Computed values

Within transition-state theory on r2SCAN+rVV10, tetrakis(dimethylamido)titanium adsorbed on a full inhibitor layer of acetic acid (bound by AcOH + OH* → C2H3O2* + H2O; 3.4 per nm²), less one molecule per cell, on amorphous SiO2 with 4.1×10¹⁴ OH/cm² (1.45 nm² cell, gas at 10 Pa) (remark: not checked against measurements; one patch of a glass that a learned potential made; the slab has a lower form; with estimated vibrations) is found to have a log10 of the equilibrium fractional coverage by the intact molecule, ignoring reactions (250 °C) of -7.9.